Simulation summary

According to HSE06 on r2SCAN+rVV10 geometries, a perovskite cell of 8 BaTiO<sub>3</sub> units with 1 of its barium atoms replaced by calcium (vanishing stress tensor) (remark: not checked against measurements) has an energy relative to 0.875 perovskite BaTiO3 + 0.125 perovskite CaTiO3 of 58 meV per formula unit. At the rev-vdW-DF2 level, the elementary step Al(CH<sub>3</sub>)<sub>2</sub>Cl* + * → Al(CH<sub>3</sub>)<sub>2</sub>* + Cl* on W(110) (remark: this method puts whole depositions too far uphill) shows a reaction energy (each species adsorbed separately) of -0.33 eV. At the a collision-limit estimate on ωB97M(2)//PBE0-D3(BJ) level, the gas-phase reaction AlMe2(NMe2) → AlMe2 + NMe2 (remark: not checked against measurements) shows a log10 of an upper bound on the high-pressure rate constant in s⁻¹ (200 °C) of -25.1, a log10 of an upper bound on the high-pressure rate constant in s⁻¹ (300 °C) of -17.3 and a log10 of an upper bound on the high-pressure rate constant in s⁻¹ (400 °C) of -11.9. At the DFT-PBEsol level, Ta/N co-substituted anatase TiO<sub>2</sub> with 1 Ta on the Ti sublattice and 1 N on the O sublattice per 16 f.u. (lowest-energy configuration found, zero stress, space group Pm, axes of the ideal anatase cell with a ≤ b) (remark: not checked against measurements) shows a lattice constant a of 3.771 Å, a lattice constant b of 3.793 Å, a lattice constant c of 9.590 Å and a volume per formula unit of 34.29 Å³.